DFT results

formula; space group; functional; energy relative to the Pbca structure [meV/atom]
rhombohedral scandia (Sc₂O₃); R-3c, No. 167; PBEsol; -17.59
anatase-type stannic oxide; -; rSCAN; 23.67